- KMoO₄H in #78: DFT (r2SCAN) E_f -1.9 eV per atom
- TiSi₂O₆ in #96: hybrid DFT (HSE06) E_f -3.0 eV per atom
- Ru₄SeS₇ in #6: DFT (r2SCAN) E_f -0.6 eV per atom
- Sc₃Gd₅O₁₂ in #148: DFT (r2SCAN) E_f -3.7 eV per atom
- FeAl8Mo7O24 in Cm: r2SCAN+U E_f -2.6 eV per atom
- KW6N9 in P-62m: DFT (r2SCAN) E_f -0.4 eV per atom
- Zr₃ScN₄ in #221: DFT (PBEsol) E_f -2.0 eV per atom
- La15Cu16O45(BO3) in Cm: r2SCAN+U E_f -2.2 eV per atom
- ReTa₃ in #71: DFT (r2SCAN) E_f -0.3 eV per atom
- Pb₂Ca₅O₈ in #71: hybrid DFT (HSE06) E_f -2.3 eV per atom
- ZrRh2SnSb2 in P-4m2: r2SCAN+rVV10 E_f -0.7 eV per atom
- Ta₈Zr₃C₇ in #164: DFT (r2SCAN) E_f -0.8 eV per atom
- NaMnZnIn14As16 in C2: DFT (r2SCAN) E_f -0.4 eV per atom
- CeTbSe3 in Fddd: DFT (r2SCAN) E_f -2.2 eV per atom
- tetragonal SrC₂ in #139: DFT (r2SCAN) E_f -0.1 eV per atom [measured: formation enthalpy -75 kJ/mol (tetragonal, 298.15 K)]
- NiGaGe in R-3m: DFT (r2SCAN) E_f -0.3 eV per atom